Compound, Space group, Theory, Remark, Total magnetic moment per atom [μB per atom]
Fe3Ni3B2, P21, r2SCAN+rVV10, -, 1.03
UMn4Al8, I4/mmm, r²SCAN, -, 0.62
rhombohedral Li2Cr3TiO8, "R-3m, No. 166", r2SCAN+U, the magnetic order is undecided, 0.57
Sr7PdRh8Te8O48, C2, r²SCAN, the magnetic order is undecided, 0.03